DFT results

crystal; case; theory; remark; result
substrate-free Hf₀.₅Zr₀.₅O₂ film 6 cation layers thick, cut parallel to the (1̄11) plane of the monoclinic P21/c crystal; Hf and Zr on alternating cation planes, unpassivated surfaces, 1 Mg_Hf and 1 V_O per 44 Å² supercell, dopants in the next-to-outermost cation layer; r²SCAN on r²SCAN+rVV10 geometries; "not checked against measurements; includes a move of the O vacancy to the surface"; "solution energy of Mg taking up rock-salt MgO and giving off monoclinic HfO₂ 1.338 eV per Mg; vacuum-level step change ΔΔE_vac (doped minus undoped, dopant side minus opposite side) -0.70 eV"
a free-standing (001) film of 6 cation layers cut from monoclinic (P21/c) ZrO2; 2×1 cell, bare, doped with 1 Mg for Zr and 1 O vacancy per 54 Å² cell, dopants in the second cation layer; r²SCAN on r²SCAN+rVV10 geometries; not checked against measurements; "solution energy of Mg taking up rock-salt MgO and giving off monoclinic ZrO₂ 0.921 eV per Mg; vacuum-level step change ΔΔE_vac (doped minus undoped, dopant side minus opposite side) -0.12 eV"